Computed values

compound, space group, case, method, valence band maximum below the vacuum level [eV]
YScO3 (yttrium scandium oxide), R-3, "(10-11) facet, 9.1 Å thick film", DFT-HSE06, 5.4
wolframite-type GaNbO4, -, "(0 1 0) facet, 16.7 Å thick film", DFT-r2SCAN, 7.7
Ba1 Br2 H4 O2, C2/c, "(0 0 1) facet, 11.4 Å thick film", DFT-PBEsol, 6.6
CaMg5As4 (calcium magnesium arsenide), P-3m1, "(11-20) facet, 8.6 Å thick film", PBEsol+D3(BJ), 4.4